Computed values

* triclinic ordered PbSn₂ZnSe₀.₅S₃.₅ in P1, No. 1: DFT-r2SCAN longest distance from Zn to its first shell of neighbours 2.530 Å